crystal	space group	case	theory	remark	result	experiment
zirconium molybdenum iron germanide (ZrMo3Fe3Ge6)	#35	-	PET-OMat-S (machine-learned potential)	not the ground state	Hill shear modulus 84.20 GPa; Hill Young's modulus EH 214.5 GPa; VRH Poisson's ratio 0.274; longitudinal sound speed in the polycrystalline material 5.779 km/s; speed of sound (shear waves, polycrystal) 3.226 km/s; elastic-constant Debye temperature TD 428.8 K	-
beta-SnS	#63	ε_[001] = +0.8%, uniaxial	PBE0@PBE	doubtful	computed band gap Eg 1.31 eV	unstrained SnS (orthorhombic, Pnma): band gap 1.1 eV (approximate)
zincblende ZnSe	#216	-	GW (G0W0@PBE)	-	computed min. direct gap 2.397 eV	band gap 2.67 eV (zincblende)
magnesium cadmium nickel fluoride (MgCdNiF6)	#163	-	PBE+U	-	unit-cell parameter a 5.261 Å; unit-cell edge length c 9.648 Å	-
Tl4V2O7	P-3m1	+2% uniaxial strain along [1-100], other dimensions held	PBE	-	average nearest-neighbor distance ⟨dNN⟩ 2.020 Å; shortest center-to-vertex distance in the V coordination polyhedron 1.705 Å; d_max from V to its first coordination shell 1.814 Å	-
Rb2Ge2Cl3Br3	#115	-	LDA	-	lowest optical phonon frequency at Γ (imaginary shown as negative) -108.7 1/cm	-
ZrS2	P-3m1	-	LDA	doubtful: it includes the strain energy of another functional's geometry	E − E(P42/nmc) -161.3 meV per atom	-
rocksalt AlAs	-	-	LDA	-	bulk modulus 93 GPa	AlAs (zincblende, F-43m): bulk modulus 77 GPa